First-principles data

Formula & Space group & Case & Method & Remark & Result \\
\hline
tetragonal HfSnO₄ & P-42₁m, no. 113 & - & HSE & - & calculated largest spacing between adjacent energy levels near the Fermi level 4.320 eV; calculated electronic gap between occupied and empty levels 4.320 eV \\
Pt2CuAl2 & P3m1 & Li substituting for Pt (next to 5 Al, 3 Cu and 3 Pt), 1 in 12 & LDA & doubtful: it includes the strain energy of another functional's geometry & energy of substitution 1.08 eV \\
L12 AuCu3 & Pm-3m & (111) surface, 6.5 Å film & LDA & doubtful: the k-mesh, or the interpolation on it, may be too coarse & electronic density of states near the Fermi level (within about 0.2 eV) 0.469 states/eV per atom \\
Ce2ZrO6 & P-3m1 & (10-10) surface, 6.5 Å film & GGA-PBEsol & - & conduction band minimum below the vacuum level 3.72 eV \\
monoclinic Sn₃S₅Se & Cm, no. 8 & two-dimensional structure, 2L & PBE+D3(BJ) & - & average distance from each atom to its closest neighbor 2.595 Å; z_max − z_min of the atomic positions 9.017 Å; mean interlayer distance 5.872 Å \\
ZrTiSi2 & Pmc21 & (010) surface, 10.4 Å film & GGA-PBEsol & doubtful: it includes the strain energy of another functional's geometry & surface energy per unit area 2.54 J/m2 \\
tetragonal ordered Zr₀.₅Ti₀.₅O₂ & I-4m2, no. 119 & v_Ti⁰, 30-atom cell, μ_i = μ_i(pure element) & LAK & doubtful: it includes the strain energy of another functional's geometry & ΔE_f 16.61 eV \\
Ti3Nb3Bi2 & R32 & - & SevenNet-0 (machine-learned potential) & - & volume per atom 19.1 Å³/atom \\
cubic PtIn₂ & Fm-3m, no. 225 & - & GGA-PBE & doubtful: it includes the strain energy of another functional's geometry & E_form -0.44 eV per atom \\
orthorhombic SiCO₄ & C222₁, no. 20 & - & PBE+D3 & - & average electron effective mass 0.56 mₑ \\
tetragonal V₂ON & P4/mmm, no. 123 & - & PET-MAD-S 1.6 (machine-learned potential) & - & volume per atom 8.8 Å³/atom \\
tetragonal Pb₂ZrTiO₆ & P4mm, no. 99 & v_O⁰ (next to 1 Ti), 30-atom simulation cell & HSE03 & - & calculated largest spacing between adjacent energy levels near the Fermi level 1.975 eV; calculated electronic gap between occupied and empty levels 0.000 eV \\